Calculated properties

Compound	Case	Method	Remark	Standard reduction potential vs. SHE [V]
the aqueous half-reaction [Ce(NO3)(H2O)8]³⁺ + e⁻ ⇌ [Ce(NO3)(H2O)7]²⁺ + H2O	ligand, in any protonation state: nitrate	r2SCAN-D4/SMD//B3LYP-D4 with no outer waters and a literature proton hydration energy	the same calculation in ωB97M-V/SMD missed its lab check; the method's mean absolute error on like measurements is 0.26 V; Ce's f orbital was held fixed, which can move it by several kJ/mol	1.77
aqueous reduction reaction [Sn(C6H4O2)(OH)4]²⁻ + 2 H⁺ + 2 e⁻ ⟶ [Sn(C6H4O2)(OH)2]²⁻ + 2 H2O	ligand, in any protonation state: catecholate	LC-ωPBE-D3(BJ)/SMD//B3LYP-D4 with no outer waters	the same calculation in ωB97M-V/SMD missed its lab check; the method's mean absolute error on like measurements is 0.44 V	-0.22
aqueous half-reaction [TiOF4]²⁻ + H2O + H⁺ + e⁻ ⇌ [TiF4(OH)(H2O)]²⁻	-	ωB97M-V/SMD//B3LYP-D4 with no outer waters	this method missed its lab check; the method's mean absolute error on like measurements is 0.49 V	-0.62
aqueous half-reaction [NiCl(H2O)5]²⁺ + e⁻ ⇌ [NiCl(H2O)5]⁺	-	PBE0-D3(BJ)/SMD//B3LYP-D4 with no outer waters and a literature proton hydration energy	the same calculation in ωB97M-V/SMD missed its lab check; the method's mean absolute error on like measurements is 0.38 V; spin-contaminated	3.05